Calculated properties

crystal, symmetry, theory, result
CrGeTe6, C2/m, r2SCAN+rVV10, ρλ along the worst axis 145 ×10⁻¹⁶ Ω m²; degree of transport spin polarisation 6 %
MgAg3Au2, R32, r²SCAN, ρλ along the worst axis 11.5 ×10⁻¹⁶ Ω m²
LiTl3Mn2Cl9, P-3m1, r2SCAN+U, ρλ along the worst axis 298 ×10⁻¹⁶ Ω m²; degree of transport spin polarisation 100 %
B4CrHo, Pbam, r²SCAN, ρλ along the worst axis 297 ×10⁻¹⁶ Ω m²
As2OZr6, C2/m, r²SCAN, ρλ along the worst axis 40.0 ×10⁻¹⁶ Ω m²
O18Os7Ra2, P-1, r²SCAN, ρλ along the worst axis 82.2 ×10⁻¹⁶ Ω m²; degree of transport spin polarisation 3 %
Ca5Ir19P12, P-62m, r²SCAN, ρλ along the worst axis 93.8 ×10⁻¹⁶ Ω m²
GeMn4V3, Pmmm, r²SCAN, ρλ along the worst axis 26.3 ×10⁻¹⁶ Ω m²; degree of transport spin polarisation 95 %
Th2CoSi2, C2/m, r²SCAN, ρλ along the worst axis 39.3 ×10⁻¹⁶ Ω m²
Ca2O4Rh, Pbam, r²SCAN, ρλ along the worst axis 475 ×10⁻¹⁶ Ω m²; degree of transport spin polarisation -100 %
Cu3Pt7, C2/m, r²SCAN, ρλ along the worst axis 16.0 ×10⁻¹⁶ Ω m²
LaMg3Y, Imma, r²SCAN, ρλ along the worst axis 41.8 ×10⁻¹⁶ Ω m²; degree of transport spin polarisation 5 %
Bi2In8Sn, Immm, r²SCAN, ρλ along the worst axis 18.7 ×10⁻¹⁶ Ω m²
ScTiB3, Cmcm, r²SCAN, ρλ along the worst axis 32.8 ×10⁻¹⁶ Ω m²
Ag2S4SbZn, I-4, r²SCAN, ρλ along the worst axis 138 ×10⁻¹⁶ Ω m²; degree of transport spin polarisation -42 %
Ca8PdSn2, C2/m, r²SCAN, ρλ along the worst axis 84.2 ×10⁻¹⁶ Ω m²
Au2Pd5Sn, I4/mmm, r²SCAN, ρλ along the worst axis 31.9 ×10⁻¹⁶ Ω m²
Si5Sr4Zn3, P-6m2, r²SCAN, ρλ along the worst axis 664 ×10⁻¹⁶ Ω m²
Ti3Ni4P4, Immm, r²SCAN, ρλ along the worst axis 20.8 ×10⁻¹⁶ Ω m²
MnRhZn2, I4/mmm, r²SCAN, ρλ along the worst axis 11.7 ×10⁻¹⁶ Ω m²; degree of transport spin polarisation 27 %
Ag2CuLa2, Amm2, r²SCAN, ρλ along the worst axis 17.5 ×10⁻¹⁶ Ω m²
Au2Sb, Cmcm, r²SCAN, ρλ along the worst axis 13.2 ×10⁻¹⁶ Ω m²
Cu3Ni, P-6m2, r²SCAN, ρλ along the worst axis 9.80 ×10⁻¹⁶ Ω m²
PRuTa, Pnma, r²SCAN, ρλ along the worst axis 66.5 ×10⁻¹⁶ Ω m²